Computed values

Q: What does DFT-PBE give for BiBrCuMg (No. 123)?
A: The density of states within about 0.2 eV of the Fermi energy is 0.559 states/eV per atom and the average electron speed at the Fermi level is 4.758 10⁵ m/s.